GeSi3 [Pm], neutral Si vacancy (site 2 of 12), 32-atom cell, Ge-rich
functional: MACE-MPA-0 (machine-learned potential)
defect formation energy: 2.9 eV

AlIn₂PAs₂ [P3m1], neutral P monovacancy (next to 3 Al and 1 In), 48-atom cell, chemical potentials of the pure elements
functional: r2SCAN+D3(BJ)-ATM
defect formation energy: 3.5 eV

W₃TaN₄ [Pmm2], neutral N monovacancy (site 3 of 4), 32-atom cell, chemical potentials of the pure elements
functional: PBEsol
defect formation energy: 1.7 eV

Ti₃Ta₅C₈ [C2/m], neutral C monovacancy (site 2 of 3), 32-atom cell, chemical potentials of the pure elements
functional: HSE06
remark: doubtful: it includes the strain energy of another functional's geometry
defect formation energy: 0.8 eV

Co₅Si₃ [P6₃/mcm], neutral Co monovacancy (8-fold site), cobalt-rich, 32 atoms/cell
functional: PBEsol
defect formation energy: 0.6 eV

Ga3Al4As7 [R3], neutral As-on-Al antisite (site 2 of 2), 28-atom cell, from the pure elements
functional: r2SCAN
defect formation energy: 2.7 eV

AlInScN₃ [P2/m], neutral In monovacancy (site 2 of 2), 48-atom cell, chemical potentials of the pure elements
functional: r2SCAN+D3(BJ)
defect formation energy: 5.0 eV

PtSc₃C [Imma], neutral Sc monovacancy (15-fold site), 30-atom cell, chemical potentials of the pure elements
functional: MACE-MPA-0 (machine-learned potential)
defect formation energy: 3.4 eV

Hf2AlN MAX phase [P63/mmc], neutral H interstitial, 32-atom cell, from the pure elements
functional: OFR2
remark: doubtful: it includes the strain energy of another functional's geometry
defect formation energy: -0.1 eV

Ga6P3AsSb2 [P3m1], neutral Ga vacancy (site 4 of 6), 36-atom cell, from the pure elements
functional: mBEEF
remark: doubtful: it includes the strain energy of another functional's geometry
defect formation energy: 4.1 eV

MgZr2Ti [P4/mmm], neutral H interstitial, 36-atom cell, from the pure elements
functional: HSE06
remark: doubtful: it includes the strain energy of another functional's geometry
defect formation energy: -0.9 eV

Ca2FeIrO6 [C2/m], neutral O vacancy (3-fold site), 40-atom cell, from the pure elements
functional: r2SCAN+rVV10
remark: not the ground state; doubtful
defect formation energy: 3.4 eV

Hf3AuCu2Zn3 [P31m], neutral Zn vacancy, 27-atom cell, from the pure elements
functional: r2SCAN
defect formation energy: 2.1 eV

Ni₂IrHf₅ [Fmmm], neutral Hf monovacancy (15-fold site), 32-atom cell, chemical potentials of the pure elements
functional: LDA
remark: doubtful: it includes the strain energy of another functional's geometry
defect formation energy: 3.5 eV

CaSb₃ [C2/m], neutral O interstitial, antimony-rich, 32 atoms/cell
functional: MS-B86bl
remark: doubtful: it includes the strain energy of another functional's geometry
defect formation energy: -2.4 eV

InPtV₆ [Pm3̄], neutral In monovacancy, 32-atom cell, chemical potentials of the pure elements
functional: r2SCAN+rVV10
defect formation energy: 2.9 eV